Simulation summary

formula  symmetry  theory  remark  elastic constant C33 [GPa]  elastic constant C44 [GPa]  elastic constant C66 [GPa]
orthorhombic CsPbBr3  Pnma  rVV10  it relaxed far from the starting structure  15.7  5.8  7.6